formula; system; method; remark; E_des of the etch product [eV]
β-ZrF4(100); reaction Zr(OH)3* + F* → Zr vacancy + ZrF(OH)3(g) at a top Zr atom (originally bonded to 6 F), 1.54 nm² cell; ωB97M-V//r2SCAN+rVV10; not checked against measurements; 4.18
ScF3(100) at its fivefold site; reaction Sc(CH3COO)* + 2 F* → Sc vacancy + ScF2(CH3COO)(g) at a top Sc atom (originally bonded to 5 F), 1.62 nm² cell; ωB97M-V//r2SCAN+rVV10; "not checked against measurements; includes a rearrangement of the surface; the vacancy's form may be peculiar to r2SCAN+rVV10"; 5.89
ZnF2(110) with a single extra ZnF2 formula unit; reaction Zn(Me2amd)* + F* → ZnF(Me2amd)(g) (Me2amd = N,N'-dimethylacetamidinate) at the added Zn atom (originally bonded to 5 F), periodic surface cell, 1.65 nm² in area; r2SCAN+rVV10; not checked against measurements; 2.98
F-covered monoclinic ZrO2(-111), 18.0 F atoms/nm²; "reaction Zr(NMe2)4* → Zr vacancy + Zr(NMe2)4(g) at a top Zr atom (originally bonded to 6 F; already out on the surface, 6.4 Å from its lattice site), surface: rebuilt, cell area: 1.33 nm²"; HSE06-D3(BJ)//r2SCAN+rVV10; "not checked against measurements; includes a rearrangement of the surface; the surface has many rebuilt forms, and lower ones may exist; the surface is metastable, as it has a lower form"; 3.39
α-AlF3(01-12) at its sixfold-coordinated site; reaction Al(en)* + 3 F* → Al vacancy + AlF3(en)(g) (en = ethylenediamine) at a top Al atom (originally bonded to 6 F), periodic surface cell, 1.92 nm² in area; HSE06-D3(BJ)//r2SCAN+rVV10; not checked against measurements; 7.00
ZrF4 (amorphous); reaction ZrH4* → Zr vacancy + ZrH4(g) at a top Zr atom (originally bonded to 6 F), periodic surface cell, 1.39 nm² in area; ωB97M-V//r2SCAN+rVV10; "not checked against measurements; one site of one small amorphous model"; 4.13